Calculations on W on Hf's site next to a vacancy of O in monoclinic HfO2 (space group P21/c) (on the O site with 3 Hf neighbours at a mean 2.08 Å, net spin 2 μB at charge -2 and 1 μB at charge -3) with DD-r2SCAN (remark: the spin is unsure; such values missed their lab check) yield a vertical emission energy for radiative electron capture at charge state -2 of 0.20 eV and a vertical electron photoionization energy of the defect in charge state -3 of 1.82 eV.